First-principles data

Calculations on an In atom (bonded to 5 O; 2.65 Å from the defect) at interstitial H (charge -1; as a hydroxyl; nearest metals Ga at 2.4 Å, Zn at 2.6 Å, In at 2.6 Å, Ga at 3.0 Å and Ga at 3.1 Å) in amorphous InGaZnO4 of low density (4.75 g/cm³) with DFT-r2SCAN (remark: not checked against measurements; a learned potential made the glass; metals trap two of the electrons, and in HSE06 such forms are almost never as stable as charge +1; includes a lasting rearrangement of the glass; without the cell's charged background, about 0.2 eV higher per unit of positive charge; with the core hole its sign may differ) yield an initial-state In 1s core-level binding energy shift relative to the In average in the defect-free film of -0.27 eV and an initial-state indium 1s core-electron binding energy minus that of the same atom without the defect of 0.44 eV.
Calculations on an In atom (bonded to 5 O; 3.28 Å from the defect) at an O vacancy (charge +2; the missing O was bonded to 3 In and 1 Zn; nearest metals In at 2.5 Å, In at 2.5 Å, In at 2.6 Å, Zn at 2.7 Å and In at 3.3 Å) in amorphous mixed oxide of indium, gallium and zinc in the atomic proportions 10:1:1 with DFT-r2SCAN (remark: not checked against measurements; a learned potential made the glass; without the cell's charged background, about 0.2 eV higher per unit of positive charge; with the core hole its sign may differ) yield an initial-state In 1s core-level binding energy shift relative to the In average in the defect-free film of -0.13 eV and an initial-state indium 1s core-electron binding energy minus that of the same atom without the defect of -0.25 eV.
With DFT-r2SCAN, we obtain for an In atom (neighbours O at 2.09, 2.10, 2.15, 2.16, 2.19 and 2.58 Å; nearest metal Zn at 3.03 Å) in amorphous mixed oxide of indium, gallium and zinc in the atomic proportions 2:1:1 (undefected host, quenched structure no. 7) (remark: not checked against measurements; a learned potential made the glass) an initial-state In 1s core-level binding energy shift relative to the In average in the defect-free film of -0.28 eV.
With DFT-r2SCAN, we obtain for an In atom (bonded to 5 O; to 4 O without the defect; 3.33 Å from the defect) at interstitial H (charge -1; as H on metal; nearest metals Zn at 1.7 Å, In at 1.9 Å, In at 3.0 Å, In at 3.3 Å and Ga at 3.4 Å) in amorphous mixed oxide of indium, gallium and zinc in the atomic proportions 3:1:1 (remark: not checked against measurements; a learned potential made the glass; usually not the lowest form at this charge; without the cell's charged background, about 0.2 eV higher per unit of positive charge; with the core hole its sign may differ) an initial-state In 1s core-level binding energy shift relative to the In average in the defect-free film of 0.06 eV and an initial-state indium 1s core-electron binding energy minus that of the same atom without the defect of -0.38 eV.
With DFT-r2SCAN, we obtain for an In atom (bonded to 6 O; 2.79 Å from the defect) at interstitial H (charge +1; as a hydroxyl; nearest metals Zn at 2.4 Å, Zn at 2.5 Å, Ga at 2.6 Å, In at 2.7 Å and In at 2.8 Å) in amorphous In-Ga-Zn oxide (In:Ga:Zn = 4:2:3) (remark: not checked against measurements; a learned potential made the glass; without the cell's charged background, about 0.2 eV higher per unit of positive charge; with the core hole its sign may differ) an initial-state In 1s core-level binding energy shift relative to the In average in the defect-free film of 0.05 eV and an initial-state indium 1s core-electron binding energy minus that of the same atom without the defect of 0.25 eV.
Calculations on an In atom (bonded to 5 O; 2.15 Å from the defect) at an O vacancy (charge 0; the missing O was bonded to 4 In; nearest metals In at 1.9 Å, In at 2.1 Å, In at 2.2 Å, Ga at 3.3 Å and In at 3.6 Å) in amorphous indium-gallium oxide (1:2 In:Ga) with DFT-r2SCAN (remark: not checked against measurements; a learned potential made the glass; with the core hole its sign may differ) yield an initial-state In 1s core-level binding energy shift relative to the In average in the defect-free film of -0.05 eV and an initial-state indium 1s core-electron binding energy minus that of the same atom without the defect of 0.14 eV.
With DFT-r2SCAN, we obtain for an In atom (bonded to 5 O; 3.90 Å from the defect) at an O vacancy holding one H (charge +1; as H on metal; the missing O was bonded to 3 In and 1 Ga; nearest metals In at 1.9 Å, In at 2.5 Å, In at 2.6 Å, Ga at 2.7 Å and Zn at 3.0 Å) in amorphous mixed oxide of indium, gallium and zinc in the atomic proportions 1:2:1 (remark: not checked against measurements; a learned potential made the glass; includes a lasting rearrangement of the glass; without the cell's charged background, about 0.2 eV higher per unit of positive charge; with the core hole its sign may differ) an initial-state In 1s core-level binding energy shift relative to the In average in the defect-free film of -0.23 eV and an initial-state indium 1s core-electron binding energy minus that of the same atom without the defect of -0.17 eV.
Calculations on an In atom (bonded to 5 O; 4.00 Å from the defect) at an O vacancy holding one H (charge +1; as H on metal; the missing O was bonded to 2 In, 1 Ga and 1 Zn; nearest metals Ga at 1.7 Å, In at 2.1 Å, In at 2.6 Å, Zn at 2.6 Å and Ga at 3.7 Å) in amorphous In-Ga-Zn oxide (In:Ga:Zn = 1:3:2) with DFT-r2SCAN (remark: not checked against measurements; a learned potential made the glass; without the cell's charged background, about 0.2 eV higher per unit of positive charge; with the core hole its sign may differ) yield an initial-state In 1s core-level binding energy shift relative to the In average in the defect-free film of 0.32 eV and an initial-state indium 1s core-electron binding energy minus that of the same atom without the defect of 0.01 eV.
With DFT-r2SCAN, we obtain for an In atom (neighbours O at 2.03, 2.13, 2.22 and 2.24 Å; H at 1.85 Å; nearest metal Ga at 2.85 Å; 1.85 Å from the defect) at an O vacancy holding one H (charge -1; as H on metal; the missing O was bonded to 1 In, 1 Ga and 2 Zn; nearest metals Zn at 2.0 Å, In at 2.1 Å, Zn at 2.3 Å, Ga at 2.4 Å and Zn at 2.9 Å) in amorphous In-Ga-Zn oxide (In:Ga:Zn = 5:1:6) (remark: not checked against measurements; a learned potential made the glass; it may ionize in a larger cell; metals trap two of the electrons, and in HSE06 such forms are almost never as stable as charge +1; without the cell's charged background, about 0.2 eV higher per unit of positive charge; with the core hole its sign may differ) an initial-state In 1s core-level binding energy shift relative to the In average in the defect-free film of 0.11 eV and an initial-state indium 1s core-electron binding energy minus that of the same atom without the defect of 0.46 eV.
With DFT-r2SCAN, we obtain for an In atom (bonded to 6 O; 3.66 Å from the defect) at an O vacancy (charge +2; the missing O was bonded to 4 Zn; nearest metals Zn at 2.4 Å, Zn at 2.5 Å, Zn at 2.6 Å, Zn at 2.6 Å and Zn at 3.3 Å) in amorphous indium-zinc oxide (1:3 In:Zn) (remark: not checked against measurements; a learned potential made the glass; includes a lasting rearrangement of the glass; without the cell's charged background, about 0.2 eV higher per unit of positive charge; with the core hole its sign may differ) an initial-state In 1s core-level binding energy shift relative to the In average in the defect-free film of 0.03 eV and an initial-state indium 1s core-electron binding energy minus that of the same atom without the defect of 0.22 eV.
With DFT-r2SCAN, we obtain for an In atom (bonded to 6 O; 3.93 Å from the defect) at an O vacancy (charge 0; the missing O was bonded to 4 In; nearest metals In at 1.6 Å, In at 2.0 Å, In at 2.2 Å, In at 2.6 Å and Ga at 3.7 Å) in amorphous mixed oxide of indium, gallium and zinc in the atomic proportions 4:1:1 (remark: not checked against measurements; a learned potential made the glass; it may ionize in a larger cell; with the core hole its sign may differ) an initial-state In 1s core-level binding energy shift relative to the In average in the defect-free film of -0.25 eV and an initial-state indium 1s core-electron binding energy minus that of the same atom without the defect of 0.00 eV.
Calculations on an In atom (bonded to 5 O; to 6 O without the defect; 2.88 Å from the defect) at interstitial H (charge -1; as H on metal; nearest metals In at 1.9 Å, In at 2.0 Å, Zn at 2.8 Å, In at 2.9 Å and Ga at 3.2 Å) in amorphous mixed oxide of indium, gallium and zinc in the atomic proportions 1:4:1 with DFT-r2SCAN (remark: not checked against measurements; a learned potential made the glass; usually not the lowest form at this charge; without the cell's charged background, about 0.2 eV higher per unit of positive charge; with the core hole its sign may differ) yield an initial-state In 1s core-level binding energy shift relative to the In average in the defect-free film of -0.37 eV and an initial-state indium 1s core-electron binding energy minus that of the same atom without the defect of 0.05 eV.
Calculations on an In atom (bonded to 5 O and 1 H; to 6 O without the defect; 1.99 Å from the defect) at interstitial H (charge -1; as H on metal; nearest metals In at 1.9 Å, In at 2.0 Å, In at 2.4 Å, Ga at 2.7 Å and Ga at 3.2 Å) in amorphous In-Ga oxide (In:Ga = 2:1) with DFT-r2SCAN (remark: not checked against measurements; a learned potential made the glass; usually not the lowest form at this charge; without the cell's charged background, about 0.2 eV higher per unit of positive charge; with the core hole its sign may differ) yield an initial-state In 1s core-level binding energy shift relative to the In average in the defect-free film of -0.21 eV and an initial-state indium 1s core-electron binding energy minus that of the same atom without the defect of 0.08 eV.
Calculations on an In atom (bonded to 5 O; 3.33 Å from the defect) at an O vacancy (charge +2; the missing O was bonded to 2 In and 2 Zn; nearest metals In at 2.4 Å, Zn at 2.5 Å, Zn at 2.5 Å, In at 2.7 Å and Zn at 3.0 Å) in amorphous In-Ga-Zn oxide (In:Ga:Zn = 5:1:3) with DFT-r2SCAN (remark: not checked against measurements; a learned potential made the glass; without the cell's charged background, about 0.2 eV higher per unit of positive charge; with the core hole its sign may differ) yield an initial-state In 1s core-level binding energy shift relative to the In average in the defect-free film of -0.05 eV and an initial-state indium 1s core-electron binding energy minus that of the same atom without the defect of 0.37 eV.
With DFT-r2SCAN, we obtain for an In atom (bonded to 5 O; to 6 O without the defect; 2.12 Å from the defect) at an O vacancy (charge 0; the missing O was bonded to 1 In, 1 Ga and 2 Zn; nearest metals Zn at 1.6 Å, Zn at 1.7 Å, In at 2.1 Å, Ga at 2.9 Å and Ga at 3.7 Å) in amorphous mixed oxide of indium, gallium and zinc in the atomic proportions 1:1:2 (remark: not checked against measurements; a learned potential made the glass; includes a lasting rearrangement of the glass; with the core hole its sign may differ) an initial-state In 1s core-level binding energy shift relative to the In average in the defect-free film of 0.18 eV and an initial-state indium 1s core-electron binding energy minus that of the same atom without the defect of 0.41 eV.
Calculations on an In atom (bonded to 6 O; 3.93 Å from the defect) at an O vacancy (charge +2; the missing O was bonded to 1 In and 2 Ga; nearest metals Ga at 2.1 Å, In at 2.3 Å, Ga at 2.8 Å, In at 3.4 Å and Ga at 3.4 Å) in amorphous indium-gallium oxide (3:1 In:Ga) with DFT-r2SCAN (remark: not checked against measurements; a learned potential made the glass; includes a lasting rearrangement of the glass; without the cell's charged background, about 0.2 eV higher per unit of positive charge; with the core hole its sign may differ) yield an initial-state In 1s core-level binding energy shift relative to the In average in the defect-free film of 0.23 eV and an initial-state indium 1s core-electron binding energy minus that of the same atom without the defect of 0.03 eV.
With DFT-r2SCAN, we obtain for an In atom (neighbours O at 2.11, 2.16, 2.16, 2.33 and 2.37 Å; H at 1.81 Å; nearest metal Zn at 3.00 Å; 1.81 Å from the defect) at interstitial H (charge -1; as H on metal; nearest metals In at 1.8 Å, In at 2.0 Å, In at 3.0 Å, Ga at 3.0 Å and Zn at 3.2 Å) in amorphous mixed oxide of indium, gallium and zinc in the atomic proportions 2:1:2 (remark: not checked against measurements; a learned potential made the glass; usually not the lowest form at this charge; without the cell's charged background, about 0.2 eV higher per unit of positive charge; with the core hole its sign may differ) an initial-state In 1s core-level binding energy shift relative to the In average in the defect-free film of -0.04 eV and an initial-state indium 1s core-electron binding energy minus that of the same atom without the defect of -0.53 eV.
Calculations on an In atom (neighbours O at 2.13, 2.15, 2.18, 2.19 and 2.46 Å; H at 1.86 Å; nearest metal Zn at 3.10 Å; 1.86 Å from the defect) at interstitial H (charge -1; as H on metal; nearest metals In at 1.9 Å, In at 1.9 Å, In at 3.1 Å, Zn at 3.1 Å and Zn at 3.2 Å) in amorphous indium-zinc oxide (1:2 In:Zn) with DFT-r2SCAN (remark: not checked against measurements; a learned potential made the glass; usually not the lowest form at this charge; without the cell's charged background, about 0.2 eV higher per unit of positive charge; with the core hole its sign may differ) yield an initial-state In 1s core-level binding energy shift relative to the In average in the defect-free film of 0.30 eV and an initial-state indium 1s core-electron binding energy minus that of the same atom without the defect of -0.13 eV.
With DFT-r2SCAN, we obtain for an In atom (bonded to 6 O; 3.91 Å from the defect) at an O vacancy (charge +2; the missing O was bonded to 3 In; nearest metals In at 2.1 Å, In at 2.1 Å, In at 2.3 Å, In at 3.5 Å and In at 3.6 Å) in amorphous In2O3 (remark: not checked against measurements; a learned potential made the glass; includes a lasting rearrangement of the glass; without the cell's charged background, about 0.2 eV higher per unit of positive charge; with the core hole its sign may differ) an initial-state In 1s core-level binding energy shift relative to the In average in the defect-free film of -0.04 eV and an initial-state indium 1s core-electron binding energy minus that of the same atom without the defect of -0.09 eV.
With DFT-r2SCAN, we obtain for an In atom (bonded to 5 O; 3.79 Å from the defect) at an O vacancy (charge +2; the missing O was bonded to 3 In and 1 Zn; nearest metals Zn at 1.9 Å, In at 1.9 Å, In at 2.6 Å, In at 2.9 Å and In at 3.0 Å) in amorphous In-Ga-Zn oxide (In:Ga:Zn = 3:1:2) (remark: not checked against measurements; a learned potential made the glass; without the cell's charged background, about 0.2 eV higher per unit of positive charge; with the core hole its sign may differ) an initial-state In 1s core-level binding energy shift relative to the In average in the defect-free film of 0.37 eV and an initial-state indium 1s core-electron binding energy minus that of the same atom without the defect of 0.14 eV.
With DFT-r2SCAN, we obtain for an In atom (bonded to 5 O and 1 H; to 5 O without the defect; 2.33 Å from the defect) at interstitial H (charge -1; as H on metal; nearest metals In at 1.9 Å, In at 2.3 Å, Zn at 2.6 Å, Zn at 2.9 Å and In at 3.2 Å) in amorphous indium-zinc oxide (5:1 In:Zn) (remark: not checked against measurements; a learned potential made the glass; usually not the lowest form at this charge; without the cell's charged background, about 0.2 eV higher per unit of positive charge; with the core hole its sign may differ) an initial-state In 1s core-level binding energy shift relative to the In average in the defect-free film of -0.32 eV and an initial-state indium 1s core-electron binding energy minus that of the same atom without the defect of -0.11 eV.
Calculations on an In atom (bonded to 7 O; 3.89 Å from the defect) at interstitial H (charge -1; as H on metal; nearest metals Ga at 1.7 Å, In at 2.0 Å, In at 2.7 Å, Ga at 3.0 Å and In at 3.6 Å) in amorphous indium-gallium oxide (1:1 In:Ga) with DFT-r2SCAN (remark: not checked against measurements; a learned potential made the glass; usually not the lowest form at this charge; without the cell's charged background, about 0.2 eV higher per unit of positive charge; with the core hole its sign may differ) yield an initial-state In 1s core-level binding energy shift relative to the In average in the defect-free film of -0.38 eV and an initial-state indium 1s core-electron binding energy minus that of the same atom without the defect of -0.18 eV.
Calculations on an In atom (bonded to 5 O; to 6 O without the defect; 3.77 Å from the defect) at an O vacancy holding one H (charge -1; as H on metal; the missing O was bonded to 1 In and 2 Zn; nearest metals Zn at 1.9 Å, Zn at 2.2 Å, In at 2.4 Å, In at 2.8 Å and Zn at 3.1 Å) in amorphous mixed oxide of indium, gallium and zinc in the atomic proportions 2:1:3 with DFT-r2SCAN (remark: not checked against measurements; a learned potential made the glass; it may ionize in a larger cell; metals trap two of the electrons, and in HSE06 such forms are almost never as stable as charge +1; without the cell's charged background, about 0.2 eV higher per unit of positive charge; with the core hole its sign may differ) yield an initial-state In 1s core-level binding energy shift relative to the In average in the defect-free film of 0.27 eV and an initial-state indium 1s core-electron binding energy minus that of the same atom without the defect of 0.45 eV.